crystal; space group; system; functional; computed band gap [eV]
Y₂Ag₂MgSn; P3m1, #156; superlattice with a 2 + 2 repeat; revTPSS; 0.00